{"compound": "initially clean a-HfO2 after O → 2 Br exchange at 2.5 O sites per nm²", "system": "reaction O(surface) + Br2(g) → 2 Br(surface) + 1/2 O2(g), in-plane supercell area: 1.20 nm2", "method": "r2SCAN+rVV10", "remark": "not checked against measurements; a rebuilt layer, which a real surface needn't reach; one patch of a glass that a learned potential made", "mean reaction energy (from zero up to this coverage) [eV]": -0.61}